Ru$_5$ZnAl$_7$ in P$\bar{1}$, (101) surface; DFT (r2SCAN); γ$_{surf}$: 2.04 J/m^2
La$_6$Mg$_{23}$ in Fm$\bar{3}$m, H in an interstitial position; DFT (r2SCAN); net cell magnetic moment change ΔM for one added H atom: 0.49 μB
CsTi$_{21}$AlSn$_6$Bi$_4$ in Amm2; r²SCAN+rVV10; modulus of rigidity: 22 GPa; E: 58 GPa
AlMo3Si2ON8H3 in Cm; r²SCAN+D4; ΔE$_f$: -1.06 eV/atom
cadmium metaborate in P6$_3$, (10$\bar{1}$0) surface; DFT (r2SCAN); γ$_{surf}$: 1.07 J/m^2
2H-NbTe2 in P63/mmc; r²SCAN+rVV10 (remark: the magnetic order is undecided); site magnetic moment (max.): 0.59 μB; magnetisation μ$_{0M}$: 0.00 T; absolute value of the spin polarization at E$_F$: 0.00 %; energy of the lowest non-ferromagnetic order relative to the ferromagnetic state: -1 meV per magnetic atom
CaYPt in Pnma, (001) surface; DFT (r2SCAN); electron work function: 2.87 eV
Hg$_2$CdTeSe$_2$ in Cmc2$_1$; derived from HSE06, and from the study of doping limits (r²SCAN+rVV10, against HSE06's band edges); width of the Fermi-level window between the doping limits: 1.11 eV
hexagonal SmPd2Pb in No. 194, (11-20) facet; DFT (r2SCAN); γ$_{surf}$: 1.07 J/m^2
LiAl$_7$V$_5$S$_{16}$ in P1; r²SCAN+rVV10; ΔE$_f$: -1.27 eV/atom
VRhIr2Pt2 in C2/m; DFT (r2SCAN); calculated energy band gap: 0.00 eV
Sr$_3$Cu$_4$Tc$_2$O$_5$S$_4$ in C2/m; DFT (r2SCAN); mass density: 5.53 g cm⁻³; decomposition energy (negative if stable): 69 meV atom⁻¹; cohesive energy: 4.83 eV/atom
YNi$_4$Zn in F$\bar{4}$3m; DFT (r2SCAN); bulk modulus B$_0$: 151 GPa
ScClF2 in C2/m, (100) surface; HSE06, as a correction to r²SCAN+rVV10; HSE06 ionisation potential (IP): 9.17 eV; HSE06 electron affinity of the most stable surface: 3.41 eV
Se$_5$S in P1, (01$\bar{1}$) surface; r²SCAN+rVV10; γ$_{surf}$: 0.22 J/m^2
CoSc$_2$O$_4$ in Fd$\bar{3}$m, neutral vacancy on the O sublattice; r²SCAN+U; vacancy-induced Δμ$_{tot}$: 0.00 μB
Mo3Co2AsN in Fd-3m; DFT (r2SCAN); site magnetic moment (max.): 1.13 μB; magnetisation μ$_{0M}$: 0.34 T; absolute value of the spin polarization at E$_F$: 0.00 %; energy of the lowest non-ferromagnetic order relative to the ferromagnetic state: 24 meV per magnetic atom
Cu3Ge2Nb2O12 in C2/m; r²SCAN+U; modulus of rigidity: 122 GPa; E: 310 GPa
SrInSnBr$_5$ in P2$_1$/c; r²SCAN+rVV10; modulus of rigidity: 11 GPa; E: 30 GPa
Hf15TaGe16 in Cm; DFT (r2SCAN); modulus of rigidity: 72 GPa; E: 184 GPa
(C$_{16}$H$_{17}$ONSe)(C$_{16}$H$_{17}$O$_2$N) in P1, (110) surface; r²SCAN+D4; γ$_{surf}$: 0.09 J/m^2
K$_3$TlTiO$_2$F$_4$ in Cm; r²SCAN+rVV10; modulus of rigidity: 15 GPa; E: 41 GPa
BaIr$_4$Bi$_{12}$ in Im$\bar{3}$; r²SCAN+rVV10; magnetization M: 0.00 μB/atom
Ca$_7$PbSe$_6$S$_2$ in P4/mmm; r²SCAN+rVV10; atomic volume: 25.5 Å^3/atom
Ni20Sn3B6N in I4mm, no spin; DFT (r2SCAN); mass density: 8.68 g cm⁻³; cohesive energy: 5.00 eV/atom; electronic DOS g(E$_F$): 0.631 per eV per atom
Ag$_3$Ga$_3$Te$_2$O$_{12}$ in Ia$\bar{3}$d; DFT (r2SCAN); mass density: 6.59 g cm⁻³; decomposition energy (negative if stable): 63 meV atom⁻¹; cohesive energy: 4.01 eV/atom
Ag$_{15}$Al$_8$B$_8$Se$_{32}$Br in P2; r²SCANh; calculated band gap with SOC: 1.67 eV; mass density: 5.35 g cm⁻³; decomposition energy (negative if stable): 68 meV atom⁻¹
ThCu$_2$Si$_2$ in I4/mmm, (104) surface; DFT (r2SCAN); γ$_{surf}$: 1.47 J/m^2
K$_7$AsS$_2$ in Ibam; HSE06+D3; calculated energy band gap: 1.43 eV
K$_2$HfO$_3$ in Immm, (001) surface; r²SCAN+rVV10; VBM depth below vacuum: 0.94 eV
ZnIn$_2$SnSb$_4$ in I$\bar{4}$2m; r²SCANh; calculated direct gap E$_g$^dir: 0.49 eV; mass density: 5.65 g cm⁻³; decomposition energy (negative if stable): 6 meV atom⁻¹
hafnium germanate in P2$_1$/c; DFT (r2SCAN); mass density: 8.01 g cm⁻³; decomposition energy (negative if stable): 193 meV atom⁻¹; cohesive energy: 6.24 eV/atom